Relaxed structures from a DFT study of Se on P's site at the In core of the 30° Shockley partial in InP (F-43m)

They can include metastable forms and reference structures, such as a clean host or a free molecule. Learned potentials proposed many of the starting structures, and made any amorphous part.

The defect in the dipole's cell (In288P287Se, charge +3), relaxed in r2SCAN:
576
Lattice="22.3452 -20.4671 0.9988 21.172 20.4671 -0.9253 0 0 16.707" pbc="T T T"
P 13.006 9.782 -0.403
P 27.51 9.784 -0.253
In 15.434 10.618 -0.276
In 29.903 10.649 -0.337
P 15.467 13.186 -0.255
In 17.964 3.836 -0.151
P 17.893 6.387 -0.225
P 25.138 6.376 -0.187
In 20.308 7.227 -0.188
In 27.531 7.238 -0.244
P 20.283 9.782 -0.208
In 22.693 10.629 -0.202
P 22.699 13.184 -0.167
In 17.893 14.032 -0.177
In 25.103 14.037 -0.2
P 22.807 2.966 -0.1
In 25.2 3.825 -0.126
P 17.964 16.596 -0.086
P 25.13 16.59 -0.12
In 20.393 17.464 -0.064
In 15.858 0.442 0.038
In 22.945 0.414 0.041
P 13.521 -0.48 0.14
In 20.704 -2.982 0.176
In 27.999 -3.004 0.249
In 13.549 -3.032 0.292
P 30.526 -7.239 0.398
P 32.968 -3.76 0.378
In 11.176 -6.561 0.481
In 32.945 -6.36 0.489
P 11.227 -4.049 0.492
P 8.739 -7.282 0.62
In 6.347 -3.006 0.735
In 35.419 -3.033 0.807
P 6.391 -0.444 0.869
In 4.059 0.467 0.988
P 42.949 -0.442 1.097
P 35.722 -0.461 1.181
In 40.564 0.427 1.165
P 4.407 3.001 1.24
In 6.862 3.828 1.303
P 6.921 6.385 1.421
In 36.002 3.953 1.475
P 35.987 6.476 1.547
P 9.974 -0.638 1.629
In 33.551 0.657 1.576
In 9.36 7.194 1.619
P 11.892 2.919 1.718
P 33.587 3.145 1.716
In 31.132 7.312 1.735
P 31.134 9.844 1.74
In 11.794 10.65 1.668
In 14.301 3.822 1.847
P 14.244 6.379 1.766
P 28.757 6.404 1.839
P 16.653 9.783 1.823
In 26.303 10.634 1.843
In 28.77 3.859 1.899
P 21.52 6.377 1.908
In 16.667 7.223 1.854
In 23.925 7.228 1.9
P 23.901 9.781 1.884
In 19.073 10.626 1.88
P 19.094 13.186 1.912
P 26.304 13.186 1.874
In 21.509 14.04 1.931
P 19.181 2.975 1.958
P 26.407 2.965 1.973
In 21.588 3.824 1.976
P 21.568 16.598 2.019
In 23.981 17.466 1.994
P 24.19 -0.444 2.129
P 31.391 -0.441 2.108
In 12.243 0.409 2.143
In 19.346 0.427 2.14
In 26.581 0.415 2.107
In 21.954 -16.614 2.239
P 16.948 -0.426 2.188
P 19.537 -17.482 2.285
P 22.01 -14.058 2.329
In 24.431 -13.208 2.337
In 22.001 -6.389 2.342
P 21.934 -3.835 2.269
In 17.103 -2.977 2.3
In 24.344 -2.996 2.281
In 17.234 -13.164 2.385
P 17.21 -10.622 2.42
P 24.449 -10.649 2.371
In 19.623 -9.78 2.372
In 26.871 -9.81 2.42
P 19.588 -7.23 2.357
P 26.863 -7.245 2.391
In 14.755 -6.395 2.445
P 14.71 -3.844 2.407
P 29.25 -3.835 2.372
In 31.679 -3.01 2.43
In 29.285 -6.409 2.468
In 9.962 -3.1 2.475
P 31.726 -10.695 2.566
In 12.378 -9.803 2.564
P 12.358 -7.261 2.606
P 34.161 -7.233 2.606
In 7.531 -6.432 2.715
In 36.597 -6.426 2.822
P 7.559 -3.884 2.773
In 7.824 0.428 2.8
P 36.65 -3.849 2.906
In 39.099 -3.018 3.001
P 2.971 -0.442 3.095
P 39.299 -0.452 3.219
In 0.588 0.435 3.152
In 36.948 0.479 3.298
P 8.135 2.926 3.375
P 37.11 3.02 3.549
In 10.594 3.719 3.746
P 10.584 6.303 3.73
In 34.782 7.287 3.66
In 32.318 3.953 3.821
P 32.364 6.476 3.798
In 13.001 7.202 3.837
P 13.006 9.779 3.776
In 29.917 10.672 3.837
In 27.536 7.252 3.931
P 27.521 9.8 3.922
In 15.43 10.626 3.901
P 15.456 13.196 3.922
P 15.526 2.969 3.972
P 29.988 3.003 3.988
In 17.95 3.816 4.032
P 17.887 6.373 3.954
P 25.144 6.382 3.986
In 20.303 7.221 3.991
P 20.286 9.779 3.969
In 22.697 10.632 3.976
P 22.716 13.191 4.009
In 17.884 14.033 3.999
In 25.124 14.052 3.977
P 22.807 2.968 4.073
In 25.195 3.832 4.053
P 17.943 16.597 4.089
P 25.191 16.612 4.055
In 20.37 17.458 4.112
P 27.782 -0.457 4.222
P 20.583 -0.439 4.214
In 15.661 0.425 4.239
In 22.971 0.418 4.2
In 30.132 0.468 4.168
P 23.133 -17.476 4.326
In 25.558 -16.614 4.335
In 18.362 -16.599 4.382
P 25.628 -14.058 4.431
In 20.815 -13.195 4.423
P 23.212 -7.239 4.438
In 18.381 -6.39 4.448
P 18.319 -3.839 4.381
P 25.573 -3.845 4.389
In 20.72 -2.99 4.351
In 27.99 -3.012 4.437
P 13.222 -0.435 4.369
P 18.398 -14.047 4.465
In 28.055 -13.218 4.5
P 28.088 -10.655 4.52
P 20.818 -10.64 4.459
In 16.007 -9.788 4.521
In 23.236 -9.796 4.456
P 15.976 -7.243 4.515
In 25.631 -6.406 4.468
In 13.477 -2.983 4.474
P 13.603 -10.649 4.617
In 30.515 -9.819 4.635
P 30.524 -7.24 4.578
P 32.971 -3.773 4.577
In 11.114 -6.35 4.668
In 32.946 -6.372 4.674
P 11.058 -3.764 4.686
P 8.733 -7.25 4.796
In 6.435 -2.999 4.904
In 35.42 -3.018 4.994
P 6.736 -0.441 4.993
In 4.293 0.425 5.13
P 42.863 -0.446 5.271
In 40.483 0.434 5.336
P 35.692 -0.445 5.359
P 4.446 2.979 5.406
In 6.886 3.811 5.46
P 6.932 6.374 5.584
In 35.989 3.938 5.671
P 35.98 6.467 5.737
In 9.365 7.194 5.788
In 11.795 10.65 5.846
In 33.533 0.669 5.883
P 11.842 2.884 5.926
P 33.566 3.154 5.892
P 14.23 6.356 5.948
In 31.133 7.302 5.896
P 31.132 9.837 5.906
In 14.273 3.791 6.036
P 28.752 6.407 6.012
In 16.655 7.212 6.029
P 16.649 9.775 5.995
In 26.303 10.627 6.02
P 19.188 2.973 6.133
P 26.401 2.966 6.145
In 28.768 3.863 6.078
P 21.525 6.374 6.084
In 23.929 7.224 6.077
P 23.901 9.777 6.061
In 19.07 10.622 6.053
P 19.095 13.184 6.081
P 26.299 13.177 6.057
In 21.51 14.04 6.1
In 23.986 17.476 6.15
In 21.594 3.822 6.154
P 21.574 16.6 6.18
P 24.154 -0.45 6.309
P 31.361 -0.451 6.282
P 16.97 -0.436 6.285
In 19.363 0.425 6.275
In 26.534 0.415 6.283
In 21.937 -16.611 6.418
P 19.517 -17.48 6.46
P 22.003 -14.057 6.506
In 24.421 -13.201 6.516
P 24.444 -10.645 6.548
P 19.583 -7.233 6.542
In 21.995 -6.394 6.523
P 14.711 -3.854 6.533
P 21.926 -3.84 6.453
In 17.102 -2.986 6.456
In 24.335 -3.001 6.461
In 17.223 -13.169 6.568
P 17.206 -10.625 6.606
In 19.619 -9.784 6.553
In 26.868 -9.81 6.6
P 26.859 -7.247 6.569
In 14.76 -6.404 6.602
P 29.242 -3.839 6.555
In 31.67 -3.014 6.625
In 12.105 0.402 6.565
P 31.728 -10.696 6.74
In 12.375 -9.81 6.697
P 12.361 -7.27 6.694
In 29.281 -6.412 6.65
P 34.162 -7.235 6.789
In 7.525 -6.447 6.906
In 9.928 -3.099 6.915
In 36.592 -6.411 7.004
P 7.529 -3.903 6.995
P 36.638 -3.835 7.098
In 39.089 -3.013 7.182
P 2.995 -0.429 7.179
In 7.682 0.445 7.226
In 0.602 0.434 7.259
P 39.271 -0.449 7.411
In 36.904 0.461 7.53
P 8.091 2.962 7.577
P 9.933 -0.629 7.74
P 37.103 3.008 7.739
In 34.765 7.313 7.836
In 10.562 3.739 7.943
P 10.575 6.318 7.909
In 32.31 3.963 7.991
P 32.352 6.49 7.971
In 12.997 7.206 8.015
P 13.006 9.782 7.954
In 29.906 10.645 8.009
P 15.556 2.973 8.146
P 17.894 6.386 8.128
In 27.536 7.234 8.114
P 20.284 9.781 8.145
P 27.512 9.781 8.102
In 15.433 10.625 8.073
P 15.465 13.194 8.09
P 29.979 3.002 8.155
In 17.966 3.834 8.203
In 25.201 3.821 8.237
P 25.141 6.373 8.167
In 20.31 7.226 8.166
In 22.694 10.628 8.152
P 22.699 13.184 8.185
In 17.893 14.034 8.17
In 25.104 14.036 8.153
P 25.13 16.59 8.232
In 30.083 0.459 8.32
P 22.807 2.964 8.255
P 17.964 16.596 8.254
In 20.392 17.465 8.282
P 27.734 -0.459 8.376
P 20.54 -0.433 8.399
In 15.861 0.441 8.392
In 22.941 0.412 8.388
P 23.139 -17.479 8.489
In 25.567 -16.617 8.492
In 20.702 -2.985 8.528
P 13.524 -0.48 8.495
In 18.347 -16.605 8.562
P 18.397 -14.053 8.642
P 25.631 -14.062 8.596
In 20.811 -13.199 8.602
P 20.819 -10.645 8.636
In 23.234 -9.801 8.636
P 23.211 -7.245 8.615
In 18.367 -6.383 8.627
In 25.627 -6.409 8.646
P 25.565 -3.851 8.565
P 18.296 -3.83 8.56
In 13.55 -3.032 8.646
In 27.977 -3.007 8.615
In 28.062 -13.231 8.668
P 28.089 -10.665 8.694
In 15.992 -9.779 8.699
P 15.957 -7.229 8.697
P 13.577 -10.611 8.795
In 30.515 -9.824 8.811
P 30.524 -7.245 8.756
In 11.177 -6.561 8.835
P 11.228 -4.049 8.846
P 32.975 -3.772 8.757
In 32.945 -6.364 8.853
P 8.74 -7.285 8.971
In 6.347 -3.006 9.088
In 35.416 -2.953 9.186
P 6.391 -0.445 9.22
In 4.059 0.467 9.337
P 42.939 -0.44 9.429
In 40.549 0.425 9.482
P 35.598 -0.396 9.568
P 4.408 3 9.592
In 6.862 3.828 9.656
In 35.945 3.921 9.843
P 6.921 6.384 9.775
P 35.98 6.455 9.896
P 9.974 -0.638 9.984
P 33.538 3.131 10.029
In 9.36 7.194 9.974
In 11.794 10.653 10.025
P 11.892 2.919 10.072
P 14.244 6.379 10.12
In 31.131 7.316 10.068
P 31.132 9.847 10.089
In 14.302 3.821 10.2
P 28.76 6.393 10.196
In 16.667 7.224 10.205
P 16.653 9.784 10.171
P 23.902 9.779 10.238
In 19.073 10.628 10.231
In 26.305 10.634 10.196
P 26.304 13.185 10.228
P 19.184 2.974 10.313
P 26.417 2.964 10.331
In 21.591 3.821 10.334
In 28.794 3.841 10.267
P 21.523 6.375 10.262
In 23.928 7.226 10.254
P 19.093 13.188 10.262
In 21.508 14.041 10.281
In 23.979 17.467 10.345
P 31.251 -0.47 10.379
P 21.566 16.6 10.367
P 16.952 -0.426 10.542
P 24.164 -0.449 10.485
In 12.244 0.409 10.497
In 19.352 0.426 10.496
In 26.55 0.411 10.465
P 19.531 -17.486 10.626
In 21.947 -16.617 10.588
P 21.925 -3.84 10.623
In 24.333 -3.001 10.636
In 33.489 0.661 10.604
P 22.007 -14.062 10.68
In 17.22 -13.173 10.739
In 24.427 -13.213 10.691
P 24.444 -10.655 10.725
In 19.618 -9.786 10.725
P 26.852 -7.257 10.745
P 19.584 -7.235 10.711
In 21.995 -6.394 10.696
P 29.224 -3.854 10.729
In 17.105 -2.977 10.654
P 17.205 -10.629 10.773
In 26.866 -9.818 10.774
In 14.755 -6.395 10.798
In 29.272 -6.418 10.824
P 14.711 -3.843 10.761
In 9.962 -3.101 10.828
In 31.638 -2.986 10.771
P 31.727 -10.695 10.92
In 12.376 -9.801 10.916
P 12.358 -7.259 10.96
P 34.165 -7.232 10.965
In 7.532 -6.434 11.067
P 7.559 -3.886 11.126
In 36.599 -6.417 11.169
P 36.665 -3.847 11.248
In 7.821 0.427 11.153
In 39.116 -3.021 11.35
P 2.968 -0.441 11.442
In 0.584 0.434 11.489
P 39.368 -0.465 11.559
In 36.988 0.362 11.64
P 8.135 2.925 11.729
P 37.112 2.95 11.875
In 34.787 7.295 11.993
In 10.593 3.718 12.1
In 32.297 4.031 12.051
P 10.584 6.303 12.084
P 13.006 9.778 12.13
P 32.356 6.532 12.161
In 13 7.202 12.191
In 29.918 10.672 12.188
P 15.526 2.969 12.326
P 30.025 2.956 12.345
P 17.887 6.374 12.307
P 25.147 6.38 12.342
In 20.303 7.222 12.344
In 27.54 7.25 12.28
P 20.285 9.78 12.322
P 27.522 9.798 12.277
In 15.431 10.623 12.251
In 22.696 10.634 12.328
P 15.46 13.19 12.267
In 25.122 14.054 12.329
P 22.814 2.968 12.431
In 17.95 3.817 12.385
In 25.206 3.827 12.41
P 22.713 13.193 12.361
In 17.886 14.029 12.352
P 17.951 16.591 12.443
P 25.188 16.614 12.408
In 30.118 0.375 12.517
In 20.374 17.457 12.465
P 27.738 -0.46 12.581
P 20.587 -0.438 12.574
In 15.663 0.425 12.592
In 22.976 0.418 12.569
P 23.131 -17.477 12.674
In 18.346 -16.616 12.722
In 25.557 -16.614 12.686
P 25.56 -3.853 12.742
P 18.32 -3.838 12.736
In 20.72 -2.989 12.707
P 13.224 -0.434 12.722
P 18.395 -14.059 12.814
P 25.629 -14.058 12.783
In 20.811 -13.202 12.775
P 20.815 -10.646 12.812
In 23.232 -9.801 12.81
P 23.207 -7.244 12.792
In 18.382 -6.388 12.802
In 25.625 -6.411 12.822
In 13.477 -2.982 12.827
In 27.972 -3.01 12.789
In 28.056 -13.216 12.854
P 28.091 -10.653 12.873
In 16.01 -9.784 12.872
P 15.978 -7.24 12.869
P 30.532 -7.233 12.929
P 32.99 -3.738 12.91
P 13.606 -10.642 12.97
In 30.519 -9.813 12.988
In 11.113 -6.349 13.021
In 32.949 -6.337 13.021
P 11.058 -3.763 13.039
P 8.733 -7.25 13.149
In 6.433 -3 13.257
In 35.466 -3.009 13.349
P 6.73 -0.441 13.346
In 33.592 0.527 13.401
In 4.285 0.426 13.482
P 42.891 -0.449 13.624
In 40.517 0.429 13.684
P 35.865 -0.488 13.784
P 4.443 2.979 13.759
In 6.885 3.811 13.814
P 6.932 6.374 13.937
In 36.116 3.96 13.986
P 35.984 6.475 14.078
In 9.364 7.195 14.142
In 11.794 10.656 14.196
P 11.841 2.884 14.279
Se 33.574 3.127 14.252
P 14.23 6.356 14.301
In 31.115 7.32 14.253
P 16.648 9.775 14.348
P 31.13 9.85 14.267
In 14.273 3.791 14.389
In 28.794 3.854 14.399
P 21.524 6.376 14.437
P 28.75 6.4 14.368
In 16.655 7.212 14.381
In 23.928 7.226 14.427
P 23.9 9.779 14.414
In 19.069 10.622 14.407
In 26.302 10.629 14.371
P 19.094 13.184 14.438
P 26.297 13.179 14.41
P 19.188 2.975 14.486
P 26.42 2.967 14.504
In 21.593 3.823 14.506
In 21.509 14.041 14.455
P 21.572 16.601 14.537
In 23.984 17.477 14.505
P 16.971 -0.435 14.64
P 31.496 -0.374 14.606
In 19.363 0.426 14.633
P 24.171 -0.445 14.681
In 26.556 0.415 14.66
P 19.52 -17.481 14.804
In 21.938 -16.611 14.767
P 21.929 -3.837 14.81
In 17.103 -2.985 14.811
In 24.338 -2.998 14.817
P 22.005 -14.056 14.857
In 17.235 -13.163 14.914
In 24.424 -13.199 14.868
P 24.448 -10.642 14.9
In 19.623 -9.782 14.906
P 19.585 -7.231 14.896
P 26.867 -7.24 14.92
In 21.998 -6.392 14.877
P 14.711 -3.852 14.887
P 29.261 -3.823 14.894
In 31.676 -2.93 14.933
In 12.104 0.402 14.917
P 17.209 -10.621 14.958
In 12.376 -9.807 15.047
In 26.872 -9.804 14.952
P 12.361 -7.267 15.048
In 14.761 -6.402 14.955
In 29.29 -6.395 14.995
P 31.728 -10.694 15.093
P 34.162 -7.229 15.134
In 7.525 -6.447 15.259
P 7.528 -3.903 15.349
In 9.926 -3.099 15.268
In 36.602 -6.437 15.356
P 36.666 -3.87 15.445
In 39.108 -3.016 15.539
P 2.996 -0.428 15.539
In 0.603 0.435 15.623
In 7.679 0.444 15.579
P 39.358 -0.459 15.783
In 37.006 0.452 15.854
P 8.09 2.962 15.93
P 9.931 -0.628 16.093
P 37.126 3.002 16.087
In 34.786 7.321 16.188
In 10.561 3.738 16.296
P 10.575 6.317 16.262
P 32.362 6.52 16.326
In 12.996 7.206 16.367
P 15.554 2.974 16.499
P 29.976 2.992 16.513
In 32.261 4.02 16.451
In 30.188 0.447 16.65
P 27.817 -0.446 16.745
P 23.138 -17.477 16.843
In 25.566 -16.616 16.846
P 20.544 -0.431 16.757
In 18.375 -16.603 16.916
P 25.632 -14.06 16.949
P 18.298 -3.828 16.915
P 25.583 -3.84 16.918
P 18.403 -14.05 16.993
In 20.819 -13.195 16.954
In 28.063 -13.229 17.021
P 28.09 -10.661 17.047
P 20.824 -10.641 16.989
In 23.24 -9.795 16.988
P 23.22 -7.238 16.968
In 18.369 -6.381 16.981
In 25.637 -6.401 16.997
P 13.58 -10.607 17.145
In 15.996 -9.775 17.052
P 15.959 -7.226 17.05
In 30.516 -9.82 17.163
